Calculated properties

compound  case  functional  remark  C_Q(¹¹⁵In) [MHz]  asymmetry η_Q of the quadrupole coupling tensor
InGaZnO4 (amorphous, low density, 5.53 g/cm³)  In atom (bonded to 5 O at 2.05 to 2.38 Å), quenched structure 3, no defects  r2SCAN meta-GGA  such values missed their lab check, which had only other elements; a learned potential made the glass  152  0.67